Calculated properties

crystal & space group & method & calculated bandgap energy [eV] \\
\hline
Zr$_{2}$Te & P6$_{3}$/mmc & LDA & 0.00 \\
RbFeS2 & C2/c & r2SCAN & 1.30 \\